The reaction O-SnMe3* + H2O → O-SnMe2(OH)* + CH4 (co-reactant's ligand exchange; following O-H* + SnMe4 → O-SnMe3* + CH4; the grafted Sn is bonded to one O of the surface) on SiO₂(101) (α-cristobalite, 4.9 single silanols/nm²) (1.63 nm² supercell) was studied in r2SCAN+rVV10, where its length of the newly formed Sn–O bond in the product equals 2.00 Å.